DFT results

As diffusion in bulk fcc Rh by r2SCAN (remark: this method missed its lab check) → diffusion activation energy Q, including any defect formation 2.74 eV
C diffusion along the Σ11 (113)[1-10] symmetric tilt grain boundary in fcc Cu by RPBE (remark: the same calculation in r2SCAN missed its lab check) → Q along [1-10] (formation + migration) 1.11 eV, Q along [33-2] (formation + migration) 1.21 eV, activation energy in the easiest direction minus the bulk value 0.05 eV, activation energy in the easiest direction minus the bulk value, plus the segregation energy -0.49 eV
F diffusion along the Σ7 (321)[-111] symmetric tilt grain boundary in bcc Mo by PBEsol (remark: the same calculation in r2SCAN missed its lab check) → Q along [-111] (formation + migration) 0.46 eV, Q along [1-45] (formation + migration) 2.61 eV, activation energy in the easiest direction minus the bulk value -0.19 eV, activation energy in the easiest direction minus the bulk value, plus the segregation energy -2.76 eV
grain-boundary diffusion of H along the Σ11 (113)[1-10] symmetric tilt boundary of fcc Au by PBEsol (remark: the same calculation in r2SCAN missed its lab check) → Q along [1-10] (formation + migration) 0.14 eV, Q along [33-2] (formation + migration) 0.22 eV, activation energy in the easiest direction minus the bulk value 0.02 eV, activation energy in the easiest direction minus the bulk value, plus the segregation energy -0.21 eV
Co diffusion in bulk Ir by r2SCAN (remark: this method missed its lab check) → diffusion activation energy Q, including any defect formation 4.07 eV
Ru diffusion along the coincidence interface of Cu(111) with β-Si3N4(0001), matched at 9:1 surface cells, rotated by 0°, Si3N4 strained by -0.3% and -0.3% by PBEsol (remark: the same calculation in r2SCAN missed its lab check; an idealized interface) → Q along [-101] (formation + migration) 2.65 eV, Q along [1-21] (formation + migration) 2.65 eV
Ag diffusion along the coincidence interface of Cu(111) with Ta-terminated trigonal Ta2N(0001), 13:9 lattice match, 13.9° rotation, strains of -1.2% and -1.2% in Ta2N by r2SCAN (remark: this method missed its lab check; an idealized interface) → Q along [-101] (formation + migration) 1.65 eV, Q along [1-21] (formation + migration) 1.65 eV, activation energy in the easiest direction minus the bulk value -0.15 eV, activation energy in the easiest direction minus the bulk value, plus the segregation energy -0.31 eV
Zn diffusion along the coincidence interface of Ru(0001) with O-terminated α-quartz SiO2(0001), matched at 13:4 surface cells, rotated by 13.9°, SiO2 strained by -0.9% and -0.9% by RPBE (remark: the same calculation in r2SCAN missed its lab check; an idealized interface; metastable, as the host can rebuild around the defect) → Q along [2-1-10] (formation + migration) 1.26 eV, Q along [01-10] (formation + migration) 1.26 eV, activation energy in the easiest direction minus the bulk value -3.14 eV, activation energy in the easiest direction minus the bulk value, plus the segregation energy -4.27 eV
H diffusion along the Σ7 (21-30)[0001] symmetric tilt grain boundary in hcp Ru by PBEsol (remark: the same calculation in r2SCAN missed its lab check) → Q along [0001] (formation + migration) 0.20 eV, Q along [4-510] (formation + migration) 1.07 eV, activation energy in the easiest direction minus the bulk value -0.38 eV, activation energy in the easiest direction minus the bulk value, plus the segregation energy -0.70 eV
Si hopping along the Rh/TiN coincidence interface (Rh(111) ∥ TiN(111), N-terminated), 16:13 lattice match, 13.9° rotation, strains of -0.4% and -0.4% in TiN by RPBE (remark: the same calculation in r2SCAN missed its lab check; an idealized interface) → Q along [-101] (formation + migration) 1.43 eV, Q along [1-21] (formation + migration) 1.43 eV, activation energy in the easiest direction minus the bulk value -1.19 eV, activation energy in the easiest direction minus the bulk value, plus the segregation energy -1.40 eV
Ti diffusion along the Σ5 (001) twist grain boundary in fcc Al by r2SCAN (remark: this method missed its lab check) → Q along [-130] (formation + migration) 1.96 eV
Si self-diffusion along the Σ5 (210)[001] symmetric tilt grain boundary in diamond-cubic Si, net charge 0 e by DD-PBE0 (remark: not checked against measurements) → Q along [001] (formation + migration) 3.29 eV, Q along [1-20] (formation + migration) 3.30 eV